First-principles data

Q: What does optB88-vdW give for ScCuTe2 [P-421m]?
A: The conduction-band effective mass is 0.40 m_e.